Simulation summary

formula  space group  theory  result
BaPt2Li4  I4/mmm  vdW-DF-cx  calculated band gap 0.00 eV
CaFeGe2Ru  I-4m2  r²SCAN  magnetic moment 0.50 μB/atom